Calculated properties

Calculations on a (1 0 0)-oriented Hf3NbO surface (Pm-3m) with r²SCAN+rVV10 yield an E_surf of 2.1 J m-2.

Calculations on a (0 0 1)-oriented BaTa2O6 surface (Pmc21) with r2SCAN yield an E_surf of 1.0 J m-2.